Computed values

Task: estimate the HSE06 ΔSCF on r2SCAN+rVV10 geometries result for a V atom (in C6H14O3V; bonded to 3 O, and to O of the surface) of the adsorbed product of the step O-H* + VO(OiPr)3 → O-VO(OiPr)2* + iPrOH on SiO<sub>2</sub>(101) (α-cristobalite, single SiOH: 4.9 nm⁻²) (coverage 0.61 × 10¹⁴ cm⁻²) (remark: its lab check passed, but had no case like this; its calibration, in a metal, may not carry over; the product may have lower forms; less sure for a transition metal in a compound).
Answer: V 2p3/2 core-level binding energy (CLBE, from the surface's pre-adsorption vacuum level, aligned to one measured peak) 523.23 eV